Relaxed structures from a DFT study of As on B's site next to a vacancy of B in BAs (F-43m)

They can include metastable forms, forms that only their symmetry keeps from distorting, and reference structures, such as a clean host or a free molecule. Many lattices were held, and may come from another functional. Learned potentials proposed many of the starting structures, and made any amorphous part.

A supercell with the defect (109 As and 106 B atoms, charge -1), relaxed in r2SCAN:
215
Lattice="0 14.3535 0 -14.3535 0 0 0 0 14.3535" pbc="T T T"
B -7.172 2.386 0.004
B -2.423 2.422 0.006
B -4.796 4.794 0.004
B 0 4.792 0
B -7.181 7.17 -0.001
B -2.39 7.179 0.006
B -9.557 9.554 0
B -4.808 9.55 0
B -11.93 11.883 0.022
B -7.177 11.956 0.003
B -9.569 14.343 0.011
B -4.779 14.345 0.009
B -2.398 11.927 0.062
As -0.138 14.265 0.089
As -8.371 1.193 1.201
As -3.568 1.156 1.212
As -10.745 3.606 1.204
As -5.974 3.578 1.2
As -1.194 3.593 1.197
As -13.158 5.988 1.197
As -8.362 5.972 1.199
As -3.591 5.981 1.198
As -10.757 8.365 1.201
As -5.993 8.358 1.199
As -1.197 8.382 1.197
As -3.625 10.724 1.205
As -13.201 10.781 1.232
As -8.374 10.761 1.199
As -10.772 13.147 1.206
As -5.983 13.151 1.203
As -13.03 1.302 1.327
As -1.197 12.742 1.611
B -9.556 2.399 2.402
B -4.77 2.38 2.391
B -0.012 2.413 2.43
B -11.963 4.791 2.394
B -7.17 4.775 2.394
B -2.393 4.785 2.395
B -9.559 7.166 2.386
B -4.799 7.162 2.398
B -0.003 7.186 2.391
B -2.428 9.543 2.413
B -11.956 9.57 2.352
B -7.182 9.563 2.395
B -4.797 11.95 2.403
B -9.571 11.956 2.397
B -7.177 14.35 2.397
B -2.398 14.291 2.426
B -11.93 14.332 2.47
As -1.256 10.803 3.55
As -10.74 1.204 3.607
As -5.982 1.195 3.592
As -1.191 1.165 3.605
As -13.154 3.606 3.612
As -8.369 3.594 3.591
As -3.584 3.583 3.59
As -10.767 5.988 3.589
As -5.986 5.971 3.589
As -1.196 5.986 3.588
As -13.16 8.397 3.571
As -8.378 8.37 3.59
As -3.608 8.355 3.589
As -10.784 10.77 3.584
As -5.99 10.757 3.597
As -13.201 13.122 3.572
As -3.625 13.148 3.63
As -8.374 13.154 3.593
B -0.019 9.609 4.745
B -14.312 0.002 4.802
B -9.557 0 4.799
B -4.808 0 4.803
B -11.958 2.393 4.796
B -7.176 2.396 4.785
B -2.386 2.386 4.784
B -9.571 4.789 4.784
B -4.782 4.783 4.784
B -0.004 4.797 4.794
B -11.971 7.192 4.774
B -7.179 7.175 4.784
B -2.397 7.179 4.783
B -9.576 9.576 4.778
B -4.791 9.563 4.791
B -2.428 11.94 4.81
B -11.956 12.001 4.783
B -7.182 11.958 4.791
As -13.16 1.202 5.996
As -8.368 1.197 5.985
As -3.59 1.193 5.983
As -10.764 3.593 5.981
As -5.979 3.589 5.981
As -1.195 3.588 5.984
As -13.159 5.994 5.978
As -8.375 5.983 5.981
As -3.587 5.982 5.98
As -10.771 8.379 5.974
As -5.985 8.37 5.983
As -1.195 8.396 5.957
As -13.16 10.783 5.957
As -8.378 10.764 5.984
As -3.608 10.764 5.998
As -10.757 13.153 5.989
As -5.993 13.154 5.995
As -1.197 13.156 5.971
B -11.954 0.003 7.178
B -7.181 0.001 7.183
B -14.345 2.404 7.186
B -9.566 2.396 7.176
B -4.784 2.392 7.176
B -11.96 4.793 7.172
B -7.176 4.786 7.175
B -2.392 4.788 7.174
B -9.572 7.181 7.172
B -4.784 7.177 7.176
B -0.005 7.193 7.16
B -11.971 9.579 7.162
B -7.179 9.569 7.179
B -2.397 9.57 7.174
B -9.559 11.967 7.187
B -4.799 11.955 7.191
B -0.003 11.962 7.168
B -2.39 14.348 7.175
As -10.76 1.196 8.371
As -5.985 1.196 8.37
As -1.196 1.198 8.367
As -13.156 3.599 8.37
As -8.372 3.589 8.373
As -3.59 3.592 8.369
As -10.765 5.984 8.369
As -5.981 5.982 8.372
As -1.195 5.998 8.355
As -13.159 8.376 8.359
As -8.375 8.372 8.371
As -3.587 8.374 8.372
As -10.766 10.765 8.366
As -5.986 10.764 8.382
As -1.196 10.765 8.367
As -13.158 13.156 8.365
As -8.362 13.154 8.381
As -3.591 13.155 8.372
B -14.347 4.811 9.543
B -9.557 0.003 9.564
B 0 0 9.561
B -11.954 2.399 9.562
B -7.177 2.393 9.569
B -2.393 2.395 9.561
B -9.567 4.787 9.566
B -4.785 4.785 9.568
B -11.961 7.181 9.561
B -7.176 7.178 9.567
B -2.392 7.18 9.566
B -9.571 9.569 9.565
B -4.782 9.57 9.571
B -0.004 9.559 9.556
B -11.963 11.959 9.562
B -7.17 11.959 9.578
B -2.393 11.958 9.568
B -4.796 14.35 9.56
As -13.154 1.199 10.748
As -3.611 1.196 10.744
As -1.198 3.628 10.725
As -13.155 10.741 10.748
As -10.745 13.149 10.747
As -8.367 1.193 10.768
As -10.761 3.589 10.765
As -5.982 3.589 10.765
As -13.156 5.983 10.754
As -8.372 5.981 10.764
As -3.59 5.984 10.762
As -10.764 8.372 10.76
As -5.979 8.372 10.765
As -1.195 8.369 10.765
As -8.369 10.762 10.759
As -3.584 10.763 10.771
As -5.974 13.153 10.775
As -1.194 13.156 10.76
B -11.935 0.01 11.934
B -14.333 2.454 11.899
B -14.345 7.167 11.949
B -0.012 11.923 11.94
B -2.423 14.348 11.932
B -9.564 2.392 11.962
B -4.79 2.391 11.962
B -11.954 4.791 11.954
B -7.177 4.784 11.961
B -2.393 4.793 11.959
B -9.566 7.177 11.958
B -4.785 7.177 11.961
B -11.958 9.558 11.961
B -7.176 9.568 11.958
B -2.386 9.569 11.967
B -9.556 11.951 11.955
B -4.77 11.963 11.973
B -7.172 14.349 11.967
As -1.308 1.366 12.987
As -10.74 10.746 13.15
As -13.03 13.026 13.051
As -10.755 1.191 13.162
As -5.976 1.189 13.165
As -13.154 3.606 13.154
As -8.367 3.585 13.16
As -3.611 3.609 13.157
As -10.76 5.983 13.157
As -5.985 5.984 13.158
As -1.196 5.986 13.155
As -13.16 8.358 13.151
As -8.368 8.368 13.156
As -3.59 8.37 13.16
As -1.191 10.748 13.188
As -5.983 10.762 13.158
As -3.568 13.141 13.197
As -8.371 13.152 13.161
B -11.935 2.419 14.344
B -9.557 4.79 14.35
B -11.954 7.175 14.35
B -14.313 9.552 14.351
